First-principles data

Within OFR2, tetragonal Br5 Cs2 I1 Mo1 [I4mm, no. 107] is found to have a net moment of 0.22 μB per atom.
orthorhombic Ce2 Cu2 O2 S1 Te1 [Imma, no. 74] was studied in HSE06 hybrid DFT, where its net moment equals 0.25 μB per atom.
Sc3RhCo2 [I4/mmm] (I4/mmm order with 56% unlike pairs) was studied in DFT (PBEsol), where its net moment equals 0.03 μB per atom.
monoclinic Mn1 Ni1 O7 V2 [C2, no. 5] (-4.5% [001] uniaxial strain) was studied in PBE0 (remark: not the ground state), where its net moment equals 0.64 μB per atom.
Within PBEsol+SOC, cubic Fe2 Mn1 Pd1 [Fm-3m, no. 225] (P = 5 GPa) is found to have a net moment of 1.95 μB per atom.
CeSeF [P4/nmm] was studied in vdW-DF2, where its net moment equals 0.33 μB per atom.
tetragonal Al1 Mn2 Pd3 [P4mm, no. 99] (AFM, alternating (001) planes) was studied in MS-PBEl, where its net moment equals 0.03 μB per atom.
Within DFT (PBEsol), orthorhombic Al5 Fe1 V2 [Cmmm, no. 65] is found to have a net moment of 0.55 μB per atom.
cubic ordered PuAs₀.₇₅P₀.₂₅ [Pm-3m, no. 221] (under biaxial strain of +1.5% in the (001) plane, other dimensions fixed) was studied in DFT (PBEsol), where its net moment equals 2.49 μB per atom.
Within DFT (PBEsol), orthorhombic Co3 Mn3 Ni2 [Immm, no. 71] ((100) biaxial strain, ε = +1%) is found to have a net moment of 1.59 μB per atom.
Within DFT (PBEsol), rhombohedral Cd2 In3 Mn1 S8 [R-3m, no. 166] (at the lattice parameters of Mg₂In₃MnS₈) is found to have a net moment of 0.29 μB per atom.
monoclinic B2 Co5 [C2/c, no. 15] was studied in DFT-LDA, where its net moment equals 0.66 μB per atom.
trigonal S4 Te2 V1 W2 [P3m1, no. 156] was studied in optB88-vdW, where its net moment equals 0.09 μB per atom.
Within r2SCAN meta-GGA, trigonal Co1 O6 Pd1 Sr1 [P-31c, no. 163] is found to have a net moment of 0.33 μB per atom.
Within PBEsol+U, orthorhombic O4 Ti1 V1 [Pmc2₁, no. 26] ((001) biaxial strain, ε = -0.75%) is found to have a net moment of 0.17 μB per atom.
YCo3Ni2 [P6/mmm] (spins up-up-down) was studied in PBEsol+SOC, where its net moment equals 0.00 μB per atom.